A neutral tellurium-site vacancy (site 1 of 4) in CdZn4SeTe4 (space group Cm, No. 8) (30-atom cell, from the pure elements) was studied in PET-OMAD-S (machine-learned potential), where its formation energy equals 2.7 eV.
A neutral antimony-on-tellurium antisite in AuSbTe2 (space group Cmmm, No. 65) (32-atom cell) was studied in AM05, where its density of states within about 0.4 eV of the Fermi level equals 0.485 states/eV per atom.
ordered Zr0.8Ti0.2C (space group I4/mmm, No. 139) was studied in DFT (PBEsol), where its elastic constant C33 equals 500.9 GPa, its elastic constant C44 equals 154.7 GPa, its Poisson's ratio (Hill average) equals 0.213, its longitudinal speed of sound in a polycrystal equals 8.505 km/s, its transverse speed of sound in a polycrystal equals 5.139 km/s and its elastic Debye temperature equals 734.2 K.
Within HSE06 hybrid DFT, CdAs2 (space group P41212) is found to have a theoretical smallest direct gap of 1.501 eV.
Ti3RhCo4Ir4 (space group P2/m, No. 10) was studied in HSE12s (remark: doubtful: the cell isn't fully relaxed), where its density of states within about 0.4 eV of the Fermi level equals 0.294 states/eV per atom, its spin polarisation near the Fermi level equals -44.52 % and its largest spin moment on one atom equals 2.401 μB.
Within r2SCAN meta-GGA, the (100) face of ZrCoSi3 (space group Cmmm, No. 65) (5.7 Å film) is found to have a mean distance to the nearest neighbour of 2.333 Å, a distance between the film's outermost nuclei of 4.071 Å and a shortest distance between two atoms of 2.153 Å.
Within SevenNet-l3i5 (machine-learned potential), a neutral palladium-on-platinum antisite (site 1 of 2) in Ti5Pt4Pd (space group P4/mmm, No. 123) (40-atom cell, from the pure elements) is found to have a formation energy of 0.7 eV.
Within MACE-MPA-0 (machine-learned potential), the (100) surface of BaZnAl3 (space group I-4m2) (8.9 Å film) is found to have a surface energy of 0.7 J/m².
Within DD-RSH-CAM, a neutral bromine-site vacancy in BaCa2Br6 (space group P-31m, No. 162) (27-atom cell) is found to have a theoretical widest gap near the Fermi level of 4.279 eV, a theoretical gap between filled and empty levels of 2.291 eV, a net spin moment of the cell of 1 μB and a largest spin moment on one atom of 0.031 μB.
Fr2ThI6 (space group P-3m1, No. 164) was studied in GAM, where its theoretical smallest direct gap equals 2.382 eV.
Within r2SCAN+SOC, Nb substituting for Ti in TiIr4Zn2Ga (space group P4/mmm) (1 in 4) is found to have a density of states within about 0.4 eV of the Fermi level of 0.182 states/eV per atom.
Within r2SCANh, cesium at the rubidium position in RbUO3 (space group Pm-3m, No. 221) (1 in 7) (remark: doubtful) is found to have a theoretical widest gap near the Fermi level of 2.602 eV.